Calculated properties

the gas-phase reaction In(CH2Ph)Cl2 → InCl2 + CH2Ph was studied in a collision-limit estimate on PBE0-D3(BJ) (remark: not checked against measurements), where its upper limit of log10 k∞ (k∞ in s⁻¹) at 200 °C equals -2.8, its upper limit of log10 k∞ (k∞ in s⁻¹) at 300 °C equals 1.1 and its upper limit of log10 k∞ (k∞ in s⁻¹) at 400 °C equals 3.8.

Within a collision-limit estimate on CCSD(T)//PBE0-D3(BJ), the gas-phase reaction [Ba(OMe)2]2 → 2 Ba(OMe)2 (remark: not checked against measurements) is found to have an upper limit of log10 k∞ (k∞ in s⁻¹) at 200 °C of -2.7, an upper limit of log10 k∞ (k∞ in s⁻¹) at 300 °C of 1.4 and an upper limit of log10 k∞ (k∞ in s⁻¹) at 400 °C of 4.2.

Within a collision-limit estimate on r2SCAN-D4//PBE0-D3(BJ), the gas-phase reaction RuCpH(CO)2 → RuCp(CO)2 + H (remark: not checked against measurements) is found to have an upper limit of log10 k∞ (k∞ in s⁻¹) at 200 °C of -17.2, an upper limit of log10 k∞ (k∞ in s⁻¹) at 300 °C of -11.3 and an upper limit of log10 k∞ (k∞ in s⁻¹) at 400 °C of -7.1.

the gas-phase reaction BiCl2(SMe) → BiCl2 + SMe was studied in a collision-limit estimate on CCSD(T)//PBE0-D3(BJ) (remark: not checked against measurements), where its upper limit of log10 k∞ (k∞ in s⁻¹) at 200 °C equals -5.2, its upper limit of log10 k∞ (k∞ in s⁻¹) at 300 °C equals -1.1 and its upper limit of log10 k∞ (k∞ in s⁻¹) at 400 °C equals 1.8.

Within a collision-limit estimate on r2SCAN-D4//PBE0-D3(BJ), the gas-phase reaction Bi(vinyl)Cl2 → BiCl2 + vinyl (remark: not checked against measurements) is found to have an upper limit of log10 k∞ (k∞ in s⁻¹) at 200 °C of -5.1, an upper limit of log10 k∞ (k∞ in s⁻¹) at 300 °C of -1.0 and an upper limit of log10 k∞ (k∞ in s⁻¹) at 400 °C of 2.0.

the gas-phase reaction HfCpCl3 → HfCl3 + Cp was studied in a collision-limit estimate on ωB97M-V//PBE0-D3(BJ) (remark: not checked against measurements), where its upper limit of log10 k∞ (k∞ in s⁻¹) at 200 °C equals -27.3, its upper limit of log10 k∞ (k∞ in s⁻¹) at 300 °C equals -19.0 and its upper limit of log10 k∞ (k∞ in s⁻¹) at 400 °C equals -13.1.

the gas-phase reaction Co(MeCp)(chd) → Co(chd) + MeCp (chd: 1,3-cyclohexadiene) was studied in a collision-limit estimate on PBE0-D3(BJ) (remark: not checked against measurements; a ground state's spin is unsure), where its upper limit of log10 k∞ (k∞ in s⁻¹) at 200 °C equals -21.0, its upper limit of log10 k∞ (k∞ in s⁻¹) at 300 °C equals -13.6 and its upper limit of log10 k∞ (k∞ in s⁻¹) at 400 °C equals -8.4.

Within a collision-limit estimate on ωB97M-V//PBE0-D3(BJ), the gas-phase reaction InMe2(NH2) → InMe(NH2) + Me (remark: not checked against measurements) is found to have an upper limit of log10 k∞ (k∞ in s⁻¹) at 200 °C of -11.6, an upper limit of log10 k∞ (k∞ in s⁻¹) at 300 °C of -6.3 and an upper limit of log10 k∞ (k∞ in s⁻¹) at 400 °C of -2.6.

the gas-phase reaction Cu(nacnac)(PF3) → Cu(nacnac) + PF3 (nacnac: N,N'-dimethyl-2,4-pentanediiminato) was studied in a collision-limit estimate on PBE0-D3(BJ) (remark: not checked against measurements), where its upper limit of log10 k∞ (k∞ in s⁻¹) at 200 °C equals 4.2, its upper limit of log10 k∞ (k∞ in s⁻¹) at 300 °C equals 6.7 and its upper limit of log10 k∞ (k∞ in s⁻¹) at 400 °C equals 8.4.

the gas-phase reaction Rh(acac)(C4H6) → Rh(acac) + butadiene (C4H6: butadiene, acac: acetylacetonato) was studied in a collision-limit estimate on r2SCAN-D4//PBE0-D3(BJ) (remark: not checked against measurements; a ground state's spin is unsure), where its upper limit of log10 k∞ (k∞ in s⁻¹) at 200 °C equals -15.9, its upper limit of log10 k∞ (k∞ in s⁻¹) at 300 °C equals -9.7 and its upper limit of log10 k∞ (k∞ in s⁻¹) at 400 °C equals -5.3.

the gas-phase reaction FeI2 → FeI + I was studied in a collision-limit estimate on ωB97M-V//PBE0-D3(BJ) (remark: not checked against measurements; unsure, as CCSD(T) disagrees; a ground state's spin is unsure), where its upper limit of log10 k∞ (k∞ in s⁻¹) at 200 °C equals -17.0, its upper limit of log10 k∞ (k∞ in s⁻¹) at 300 °C equals -11.2 and its upper limit of log10 k∞ (k∞ in s⁻¹) at 400 °C equals -7.1.

Within a collision-limit estimate on ωB97M(2)//PBE0-D3(BJ), the gas-phase reaction [Pb(OiPr)2]2 → 2 Pb(OiPr)2 (remark: not checked against measurements) is found to have an upper limit of log10 k∞ (k∞ in s⁻¹) at 200 °C of 1.6, an upper limit of log10 k∞ (k∞ in s⁻¹) at 300 °C of 5.0 and an upper limit of log10 k∞ (k∞ in s⁻¹) at 400 °C of 7.5.